DFT results

At the r²SCAN+rVV10 level, rhombohedral MgInGaTe4 (R3m, no. 160) shows an energy of formation of -0.6 eV/atom.
At the r²SCAN+rVV10 level, tetragonal CsOH·2H2O (P4mm, no. 99) shows an energy of formation of -1.3 eV/atom.
At the r²SCAN level, tetragonal Pb2VO4 (I4/mmm, no. 139) shows an energy of formation of -1.8 eV/atom.
At the r²SCAN+U level, monoclinic Na3MnI2Cl3 (P2/m, no. 10) shows an energy of formation of -1.6 eV/atom.
According to HSE06, Na2CuSb (F-43m) has an energy of formation of -0.3 eV/atom.
At the r²SCAN+rVV10 level, rhombohedral Li3GdH6 (R-3, no. 148) shows an energy of formation of -0.3 eV/atom.
According to r²SCAN+rVV10, cubic TlAg4VO4 (F-43m, no. 216) has an energy of formation of -1.1 eV/atom.
According to PBEsol, trigonal PbB2O3F2 (P31m, no. 157) has an energy of formation of -2.5 eV/atom.
According to r²SCAN, tetragonal TiVN2 (I41/amd, no. 141) has an energy of formation of -1.6 eV/atom.
According to r²SCAN+rVV10, tetragonal Bi2Th3O7Se2 (P4/nmm, no. 129) has an energy of formation of -3.0 eV/atom.
According to PBEsol, hexagonal BaCdSi (P-6m2, no. 187) has an energy of formation of -0.4 eV/atom.
According to r²SCAN+U+rVV10, CoTcCl6 (R3) has an energy of formation of -1.0 eV/atom.
According to r²SCAN+rVV10, cubic ScPtP (F-43m, no. 216) has an energy of formation of -1.2 eV/atom.
At the r²SCAN level, tetragonal K2PtH4 (I4/mmm, no. 139) shows an energy of formation of -0.5 eV/atom.
According to r²SCAN, hexagonal Os3Pt (P63/mmc, no. 194) has an energy of formation of 0.2 eV/atom.
According to PBEsol, monoclinic MgPt(CN)2 (C2/c, no. 15) has an energy of formation of -0.1 eV/atom.
According to PBE, orthorhombic Zr2V2MoSn (Cmcm, no. 63) has an energy of formation of -0.2 eV/atom.
At the r²SCAN level, hexagonal LaIr3PbB (P6/mmm, no. 191) shows an energy of formation of -0.5 eV/atom.
At the r²SCAN level, orthorhombic Ni4CuAs2 (Pnnm, no. 58) (non-spin-polarized) shows an energy of formation of -0.1 eV/atom.
According to r²SCAN+rVV10, ilmenite-type TlSbO3 (R-3) has an energy of formation of -1.4 eV/atom.
According to r²SCAN, monoclinic SrMnO3 (C2/m, no. 12) has an energy of formation of -2.6 eV/atom.
At the r²SCAN level, tetragonal LiYCoH5 (P4/nmm, no. 129) shows an energy of formation of -0.5 eV/atom.
At the r²SCAN level, Chevrel-phase TlMo6S8 shows an energy of formation of -0.8 eV/atom.
According to r²SCAN+U, monoclinic FeCrO2(OH)2 (P21, no. 4) has an energy of formation of -1.7 eV/atom.